Simulation summary

Within PBEsol, the band of the Si-O stretch of OH bonded to Si (mixed with the bend of OH bonded to Si; the lower in wavenumber of 2 such; one mode per cell) at the reacting site after the step O-H* + Ru(EtCp)(dmpd) → O-Ru(dmpd)* + EtCpH (dmpd = 2,4-dimethylpentadienyl) on α-cristobalite SiO2(101) with a single-silanol density of 4.9 nm⁻² (supercell cross-section 1.6 nm²) (remark: not checked against measurements; the product may have lower forms) is found to have an infrared intensity (per cell, field normal to the surface) of 76 km/mol.
Within DD-r²SCAN, B on Si's site next to O on N's site in β-Si3N4 (P63/m) (on the N site with 3 Si neighbours at a mean 1.74 Å, net spin 1 μB at charge -1 and 0 μB at charge -2, in a metastable form at charge -2) (remark: one charge is never the lowest (negative U); the pair isn't bound at some charges) is found to have a mass-weighted displacement ΔQ between the charge states (-1/-2) of 2.08 amu^½ Å and a largest displacement of an atom between the charge states (-1/-2) of 0.19 Å.